When Sc$_2$NS (R$\bar{3}$m, no. 166) is calculated with SevenNet-l3i5 (machine-learned potential), the formation energy per atom is -1.92 eV atom⁻¹.
When Ag$_2$GeTe$_2$S (Cmc2$_1$, no. 36) is calculated with HSE06, the formation energy per atom is -0.17 eV atom⁻¹.
When wurtzite HgS is calculated with TM (remark: doubtful: it includes the strain energy of another functional's geometry), the formation energy per atom is -0.12 eV atom⁻¹. Experiment gives HgS (phase not stated) a formation enthalpy of -58.2 kJ/mol (298 K).
We ran TM on Mn$_6$N (P$\bar{3}$1m, no. 162) and found that its formation energy per atom is -0.05 eV atom⁻¹.
We ran HSE06 on Pb$_4$MgSe$_5$ (C2/m, no. 12) and found that its formation energy per atom is -0.74 eV atom⁻¹.
We ran LDA on Rh$_2$W$_3$Ta (Cmmm, no. 65) (remark: doubtful: it includes the strain energy of another functional's geometry) and found that its formation energy per atom is -0.11 eV atom⁻¹.
When Rh$_3$Zn (P$\bar{6}$m2, no. 187) is calculated with r²SCAN, the formation energy per atom is -0.11 eV atom⁻¹.
We ran r²SCAN on CGe$_5$Si$_2$ (P3m1, no. 156) and found that its formation energy per atom is 0.32 eV atom⁻¹.
We ran r²SCAN on CuLi$_3$Cl$_4$ (I$\bar{4}$2m, no. 121) and found that its formation energy per atom is -1.69 eV atom⁻¹.
When NaIn2Cl3 (Immm) is calculated with r²SCAN, the formation energy per atom is -1.30 eV atom⁻¹.
When MgHg$_2$SnTe$_4$ (I$\bar{4}$, no. 82) is calculated with PBEsol, the formation energy per atom is -0.23 eV atom⁻¹.
We ran r²SCAN on NiCoAg$_{10}$ (I4/mmm, no. 139) and found that its formation energy per atom is 0.13 eV atom⁻¹.
When CaSc2O4 (Cmcm) is calculated with r²SCAN+D3(BJ), the formation energy per atom is -3.75 eV atom⁻¹.
When Ga$_5$CuSc$_3$ (P$\bar{6}$2m, no. 189) is calculated with HSE06, the formation energy per atom is -0.63 eV atom⁻¹.
When Al$_3$Cu$_3$NbTa (P4mm, no. 99) is calculated with r²SCAN+D3(BJ)-ATM, the formation energy per atom is -0.06 eV atom⁻¹.
We ran PBEsol on Cd2ZnSeTe2 (Cmc21) and found that its formation energy per atom is -0.45 eV atom⁻¹.